Task: estimate the GGA-PBE result for BaRhAgAs2 [I-4m2, No. 119].
Answer: density of states within about 0.2 eV of the Fermi level 0.735 states/eV per atom

Q: What does GGA-PBE give for Mo4N3 [I4/mmm]?
A: The density of states within about 0.2 eV of the Fermi level is 0.892 states/eV per atom.

Q: What does r²SCAN give for LuBiTi2O6 [P4/mmm, No. 123] (at 6 GPa)?
A: The density of states within about 0.2 eV of the Fermi level is 0.595 states/eV per atom.

Task: estimate the LAK result for AgCu3Au2Sn2 [Amm2, No. 38].
Answer: density of states within about 0.2 eV of the Fermi level 0.243 states/eV per atom

Task: estimate the PBEsol+D3(BJ) result for MgCu6Zn [P4/mmm] (+1.6% biaxial strain in the (110) plane).
Answer: density of states within about 0.2 eV of the Fermi level 0.294 states/eV per atom

Q: What does DFT-LDA give for AgIn [P-6m2] (+2% biaxial strain in the (11-20) plane)?
A: The density of states within about 0.2 eV of the Fermi level is 0.264 states/eV per atom, the mean Fermi velocity is 11.97 10⁵ m/s and the mean in-plane stress, positive in tension is 0.580 GPa.

Task: estimate the r²SCAN result for PtCoGeSi [P21/m].
Answer: density of states within about 0.2 eV of the Fermi level 0.178 states/eV per atom

Q: What does PBEsol+U give for GdZnTl [P63/mmc, No. 194] (remark: doubtful)?
A: The density of states within about 0.2 eV of the Fermi level is 0.467 states/eV per atom and the spin polarisation near the Fermi level is -16.31 %.